SrAgAu10 in Pmmm was studied in DFT (r2SCAN), where its absorptive part ε2 of the interband dielectric function averaged from 800 to 2500 nm equals 27.